Calculated properties

Pt2AgZn2 (100) surface in P4/mbm, t_film = 3.7 Å
functional: SCAN+rVV10
work function: 4.99 eV

Y3Sc3RhPbSi in P-6
functional: HSE06
calculated band gap: 0.00 eV

Co3GaAl3 in R-3m, Pb-on-Ga substitution, 1 out of 4
functional: HISS
density of states within about 0.4 eV of the Fermi level: 0.277 states/eV per atom
spin polarisation near the Fermi level: -4.89 %
net spin moment of the cell: 11.19 μB
largest spin moment on one atom: 1.090 μB

Co5Se8 in I-4m2, neutral Co vacancy (6-fold site), 26-atom cell, Se-rich
functional: r²SCAN
defect formation energy: 1.10 eV

SrHfPd2 in P4/mmm
functional: PBEsol
volume: 21.2 Å³/atom

alpha-manganese sulfate
functional: PBEsol
mean electron mass: 1.71 m_e

Ag3PSe4 in Pmn21, Te-on-Ag substitution (site 1 of 2), 1 out of 12
functional: r²SCAN
substitution energy: 1.15 eV

NaCdPS4 in I-4
functional: PBEsol
elastic constant C44: -0.88 GPa

InTaOBr4 in C2, sheet, 2 layers
functional: rVV10
cleavage energy: 0.31 J/m2

CaLa2CoBi in P4/mmm
functional: rMS-RPBEl
density of states within about 0.4 eV of the Fermi level: 0.583 states/eV per atom

Cs2TaBr6 (110) surface in Fm-3m, t_film = 15.1 Å
functional: HSE12s
density of states within about 0.2 eV of the Fermi level: 0.559 states/eV per atom

ordered GaAs0.5Sb0.5 (100) surface in Pmn21, t_film = 6.2 Å
functional: PBEsol
electron affinity: 4.77 eV